Calculated properties

crystal	space group	functional	remark	result
C1 V3	Cmcm, orthorhombic	r2SCAN+rVV10	-	work of adhesion to Mg(0001) (r2SCAN+rVV10) 2.78 J/m2
interface between NiSi2 and GaP(100)	-	r2SCAN with HSE06 band edges	this method failed a lab check: a barrier's change between two contacts on one III–V crystal; this method failed a lab check: a barrier's change between two nitrides or other such compounds on Si or Ge	ΦBn 1.59 eV; ΦBp 0.641 eV
monoclinic SrBi2O4(100)/olivine-type BeAl2O4(010) interface	-	r2SCAN+rVV10	-	work of separation W_sep 0.654 J/m2; minimum distance across the interface d_min 1.85 Å; interface dipole potential step ΔV -1.72 eV
CuZn(110) on Na2O(111) (antifluorite structure)	-	r2SCAN+rVV10	-	equilibrium interface separation deq 2.85 Å
cubic ZrN(100)/cubic LaSb(100) interface	-	r2SCAN+rVV10	-	work of separation W_sep 1.33 J/m2; minimum distance across the interface d_min 2.83 Å; Φ(ZrN) − Φ(LaSb) -1.70 eV
cubic CdS(100)/tetragonal BiOF(001) heterointerface	-	r2SCAN+rVV10 with HSE06 band edges	-	valence band offset ΔEv (positive if lower in BiOF) 1.70 eV; conduction band offset ΔEc (positive if lower in BiOF) -0.391 eV
stannite-type Cu2CdSnTe4(001)/cubic ScNiSb(100) interface	-	r2SCAN+rVV10	-	work of separation W_sep 1.89 J/m2; minimum distance across the interface d_min 2.55 Å; interface dipole potential step ΔV 0.543 eV
2L-As2PO5(OH)	-	r2SCAN+rVV10	this method failed a lab check: normal stiffness	kn 44.9 GPa/nm